## CsHSe (R3m), (11-20) surface, 14.0 Å film
DFT (LDA) results
theoretical smallest direct gap: 2.524 eV

## monoclinic In₄NP₂As(010) surface (Cm, monoclinic), 6.0 Å film
DFT-HSE06 results
theoretical smallest direct gap: 1.445 eV

## orthorhombic Zn₂GaNO₂(100) surface (Cmc2₁, orthorhombic), 14.4 Å film
DFT-HSE06 results
theoretical smallest direct gap: 2.770 eV

## Rb4KF5 (I4/mmm), (100) surface, 7.9 Å film
HISS+SOC results
theoretical smallest direct gap: 7.018 eV

## orthorhombic Mg₂ZnO₃(010) surface (Cmmm, orthorhombic), 6.4 Å film
GW (G0W0 from PBE) results
theoretical smallest direct gap: 5.064 eV

## rhombohedral RbNbCl₆(11-20) surface (R-3, rhombohedral), 14.1 Å film
N12-SX results
theoretical smallest direct gap: 3.514 eV

## monoclinic Mg₂ZrO₄ (C2/m, monoclinic)
DFT-HSE06 results
theoretical smallest direct gap: 5.600 eV
hole mass (harmonic mean over directions): 0.981 m_e

## monoclinic ordered InTe₀.₅Se₀.₅ (Cm, monoclinic), sheet, 2 layers
MGGAC results
theoretical smallest direct gap: 2.360 eV

## tetragonal AcOBr (P4/nmm, tetragonal)
HSE12 results
theoretical smallest direct gap: 5.924 eV

## orthorhombic ordered AlP₀.₄As₀.₂Sb₀.₄(100) surface (Imm2, orthorhombic), 6.1 Å film
DFT-HSE06 results
theoretical smallest direct gap: 0.885 eV

## tetragonal Ag₂GaBS₄ (I-4, tetragonal)
DFT-HSE06 results
theoretical smallest direct gap: 2.931 eV

## orthorhombic CdZn₂Te₃(100) surface (Cmc2₁, orthorhombic), 19.7 Å film
DFT-HSE06 results
theoretical smallest direct gap: 2.282 eV

## YAgS2 (P3m1), (11-20) surface, 8.0 Å film
DFT-HSE06 results
theoretical smallest direct gap: 3.398 eV

## monoclinic LuSbI₆ (C2, monoclinic)
HISS results
theoretical smallest direct gap: 3.489 eV

## alpha-CsReO₄(001) surface (I4₁/amd, tetragonal), 14.7 Å film
HSE06@PBE results
theoretical smallest direct gap: 5.880 eV

## orthorhombic Cs₂TlSb(100) surface (Imm2, orthorhombic), 13.8 Å film
DFT-HSE06 results
theoretical smallest direct gap: 0.874 eV

## tetragonal ordered In₀.₈Ga₀.₂P₀.₈As₀.₂(100) surface (I-4m2, tetragonal), 6.2 Å film
DFT-PBEsol results
theoretical smallest direct gap: 0.831 eV

## orthorhombic ordered RbAuSe₀.₅Te₀.₅(010) surface (Amm2, orthorhombic), 3.5 Å film
SG4 results
remark: doubtful: the cells may differ in a second way, such as a distortion that only some of them made, so their differences needn't come from the stated change
theoretical smallest direct gap: 1.440 eV

## orthorhombic BaCaSn(001) surface (Pnma, orthorhombic), 14.3 Å film
DFT-HSE06 results
theoretical smallest direct gap: 0.688 eV

## CdZn3Se2Te2 (R3m)
HISS results
theoretical smallest direct gap: 1.813 eV
hole mass (harmonic mean over directions): 0.290 m_e

## tetragonal CdSe(001) surface (P4₂/mnm, tetragonal), 10.8 Å film
HSEsol results
theoretical smallest direct gap: 2.009 eV
measured: bulk CdSe (wurtzite, P63mc): band gap = 1.75 eV (298 K)

## trigonal GaBP₂ (P3m1, trigonal)
DFT-HSE06 results
theoretical smallest direct gap: 1.285 eV

## monoclinic In₂TiF₆(010) surface (C2/m, monoclinic), 11.3 Å film
DFT-HSE06 results
theoretical smallest direct gap: 2.235 eV

## hexagonal KZnSb(11-20) surface (P-6m2, hexagonal), 4.5 Å film
HSEsol results
theoretical smallest direct gap: 1.467 eV